First-principles data

Calculations on Mn2Fe3 (space group Fmmm) (-3.6% biaxial strain in the (001) plane) with GGA-PBEsol yield an atomic volume of 10.2 Å³/atom.
Calculations on tetragonal ScPbSe2I (space group I-4m2, No. 119) with GGA-PBEsol yield an atomic volume of 33.7 Å³/atom.
Calculations on orthorhombic HfZr3CN3 (space group Amm2, No. 38) (-2.4% uniaxial strain along [001]) with r²SCAN yield an atomic volume of 12.0 Å³/atom.
Calculations on rhombohedral MgZn5O6 (space group R3, No. 146) with rigid-ion Morse (force field) yield an atomic volume of 11.7 Å³/atom.